Simulation summary

[optB86b-vdW on r²SCAN geometries] HfC (Fm-3m), dissolved La, rich limits set by the pure elements or spontaneous vacancies, ignoring other compounds (remark: the same calculation in r2SCAN missed its lab check; this route is in doubt): equilibrium activation energy for diffusion by the Hf vacancy mechanism, relative to its most stable site (Hf-rich limit) = 10.73 eV, equilibrium Ea for Hf-vacancy-assisted diffusion from the ground-state site, C-rich = 9.31 eV